First-principles data

* Sr2ZrSnO6 (space group I4/m): vdW-DF (remark: doubtful) reciprocal of the direction-averaged inverse hole effective mass 2.507 m_e
* BaSrTi2O6 (space group P4/mmm, #123), under uniaxial strain of +1% in the [001] direction: DFT (PBE) (remark: doubtful) reciprocal of the direction-averaged inverse hole effective mass 1.208 m_e